Computed values

Ni6SiAs (space group No. 123) by r2SCAN -> elastic constant (C11) 327 GPa, elastic constant (C12) 170 GPa, elastic constant (C13) 168 GPa, elastic constant (C33) 323 GPa, elastic constant (C44) 105 GPa, elastic constant (C66) 114 GPa
PdFeV2 (space group No. 123) by r2SCAN -> plasma frequency 4.43 eV, rms Fermi velocity 3.63 ×10⁵ m/s, resistivity times mean free path 9.50 ×10⁻¹⁶ Ω m², lowest plasma frequency 2.42 eV, highest plasma frequency 5.14 eV, resistivity times mean free path along best axis 6.95 ×10⁻¹⁶ Ω m²
NbTiO4 (space group No. 14) by r2SCAN+U -> volume 11 Å³/atom
Y6Pt2In (space group Immm) by r2SCAN -> unscreened plasma energy of free electrons 1.66 eV, lowest plasmon 12.48 eV, plasmonic quality −ε1/ε2 at 633 nm 0.25, sunlight absorbed by an opaque piece 44 %, daylight through a 10 nm film 31 %, width of hyperbolic range 0.00 eV
IrCo (space group No. 59) by r2SCAN -> elastic constant (C44) 89.3 GPa, elastic constant (C55) 121 GPa, elastic constant (C66) 152 GPa
Nb2Pd9Au (space group P4/mmm) by r2SCAN -> unscreened plasma energy of free electrons 3.01 eV, least unscreened plasma energy over polarisations 2.11 eV, lowest plasmon 8.79 eV, plasmonic quality −ε1/ε2 at 633 nm 0.00, sunlight absorbed by an opaque piece 37 %, daylight through a 10 nm film 11 %
Cu2KAsS3 (space group No. 2) by r2SCAN -> volume 21 Å³/atom
RuRhGa2 (space group Fm-3m) by r2SCAN -> volume 13 Å³/atom